{"compound": "FeCo5Ga4", "space_group": "P4/mmm", "system": "-0.8% biaxial strain in the (100) plane", "method": "DFT-r2SCAN", "DOS within ~0.2 eV of E_F [states/eV per atom]": 0.351, "spin polarization around the Fermi energy [%]": 43.06, "maximum local spin moment [μB]": 2.978}